the reaction chain-C6* → CCCC* + C2* on Al/Ni-terminated NiAl(110), chain-C6: a chain of bare carbon atoms | harmonic transition-state theory on rev-vdW-DF2 (remark: this method missed its lab check on barriers) | log10 k_f(200 °C) in s⁻¹ -0.5 | log10 k_f(300 °C) in s⁻¹ 1.5 | log10 k_f(400 °C) in s⁻¹ 3.0 | 300 °C reverse rate constant per site at unit coverages, log10(k/s⁻¹) 4.3
a-In2O3, In atom (neighbours O at 2.06, 2.14 and 2.17 Å; H at 1.78 and 2.20 Å; nearest metal In at 3.35 Å; 1.78 Å from the defect) at an O vacancy holding two H (charge 0; as two H on metals; the missing O was bonded to 4 In; nearest metals In at 2.0 Å, In at 2.1 Å, In at 2.9 Å, In at 3.2 Å and In at 3.6 Å) | r²SCAN ΔSCF (remark: not checked against measurements; a learned potential made the glass; the structure isn't a minimum in HSE06) | In 3d chemical shift in binding energy, referenced to the average of all In sites in the defect-free film 0.31 eV
clean Cu(111), ordered monolayer of the sulfonic acid C4H10O3S (R-SO3H → RSO3* + ½ H2, R = butyl) | optB88-vdW on rev-vdW-DF2 geometries (remark: not checked against measurements; a small difference, which magnifies errors) | energy change per molecule added on taking the packing density from 3.64 to 4.55 per nm² (negative if energy is released) -1.9 eV | energy change per molecule added on taking the packing density from 4.55 to 5.21 per nm² (negative if energy is released) -0.9 eV
(101) surface of α-cristobalite SiO2 with a single-silanol density of 4.9 nm⁻², etch step (*O)3Ge(OH) + HF(g) + H2O(g) → (*O)3GeF + H2O(g) + H2O(g) (HF replacing OH, with H2O as the proton's relay; Ge in place of the reacting Si atom), simulation box with 1.63 nm² in-plane area | HSE06-D3(BJ)//r²SCAN+rVV10 (remark: not checked against measurements) | energy change on co-adsorbing the two unreacted molecules (negative means bound) -1.27 eV | net energy change from isolated reactants to isolated products -0.09 eV | reaction energy ΔE_r (free reactants to adsorbed products, desorption excluded) -1.13 eV | product desorption energy (total for both gas molecules) 1.04 eV
gas-phase dissociative electron attachment e⁻ + Si(OH)(OEt)2 → Si(OEt)2 + OH⁻ | PBE0-D3(BJ)//ωB97X-D3(BJ) (remark: not checked against measurements) | reaction threshold energy from thermochemistry at 0 K 1.82 eV
a-InGaZnO (In:Ga:Zn = 3:2:1), Ga atom (bonded to 4 O; 3.46 Å from the defect) at an O vacancy (charge +2; the missing O was bonded to 2 In and 1 Ga; nearest metals In at 2.0 Å, In at 2.4 Å, Ga at 2.6 Å, Ga at 3.0 Å and Ga at 3.4 Å) | HSE06 on r²SCAN geometries (remark: such values missed their lab check; a learned potential made the glass) | ⁷¹Ga quadrupolar coupling constant C_Q 10.1 MHz
AlN(10-10), with one NH2 on each top Al and one H on each top N, surface N atom (bonded to H and Al, and to Mo of the adsorbate; level with the adsorbate-free surface's top heavy atom) beside the adsorbed product of the step N-H* + MoO2Cl2 → N-MoO2Cl* + HCl, coverage 1.08 per nm² | PBEsol ΔSCF on r²SCAN+rVV10 geometries (remark: its lab check passed, but had no case like this; the product may have lower forms) | N 1s binding energy (referenced to the vacuum level of the adsorbate-free surface, calibrated to one measured line) 401.38 eV | N 1s core-level shift with respect to the substrate line 0.44 eV
bare Ru(0001), MoO2Cl2 adsorbed on a full inhibitor layer of aniline (bound by aniline → C6H6N* + ½ H2; 1.9 per nm²), 1.57 nm² cell | transition-state theory on optB88-vdW//r²SCAN+rVV10 (remark: not checked against measurements; with estimated vibrations) | Arrhenius desorption activation energy of the intact molecule at 400 °C 2.62 eV | log10 of the first-order rate constant for molecular desorption in s⁻¹ at 250 °C -7.9 | log10 of the first-order rate constant for molecular desorption in s⁻¹ at 400 °C -2.2 | log10 of the first-order rate constant for molecular desorption in s⁻¹ at 550 °C 1.3
Nb3Cl7 in No. 64 | rev-vdW-DF2 (remark: not checked against measurements) | E_form -1.45 eV per atom
amorphous HfO2 (6.7 F nm⁻²), reaction Hf* + 4 F* + HCOOH(g) → Hf vacancy + HfF3(HCOO)(g) + HF(g) at a top Hf atom (originally bonded to 5 F and 1 O), periodic surface cell, 1.19 nm² in area | RPBE//r²SCAN+rVV10 (remark: r2SCAN+rVV10 missed its lab check on which materials etch; one patch of a glass that a learned potential made; the surface is metastable, as it has a lower form) | overall reaction energy per removed atom 1.92 eV
beta-Si3N4 in P63/m, Fe on Si's site, charge -2, spin 2, about Cs symmetry, nucleus: Si with 4 N at 1.65 to 1.75 Å, 3.08 Å from the atom with the most spin | r²SCAN on HSE06 geometries | spin-up minus spin-down electron count in the atom's Voronoi cell 0.013 electrons
In-Zn-O in the amorphous phase (In:Zn at. ratio 1:1), In atom (neighbours O at 2.06, 2.10, 2.11, 2.14 and 2.17 Å; nearest metal Zn at 3.03 Å; 2.34 Å from the defect) at an O vacancy (charge +2; the missing O was bonded to 4 In; nearest metals In at 2.3 Å, In at 2.3 Å, In at 2.3 Å, In at 2.5 Å and In at 3.3 Å) | r2SCAN (remark: not checked against measurements; a learned potential made the glass; the structure isn't a minimum in HSE06; includes a lasting rearrangement of the glass; without the cell's charged background, about 0.2 eV higher per unit of positive charge; with the core hole its sign may differ) | In 1s BE shift (initial state only) vs. mean In BE of the defect-free film -0.27 eV | In 1s binding energy shift without final-state effects, relative to the same atom in the absence of the defect 0.57 eV